{"compound": "CdI2-type hafnium disulphide", "method": "PET-OMAD-S+D3(BJ) (machine-learned potential)", "V/N [Å3/atom]": 20.3}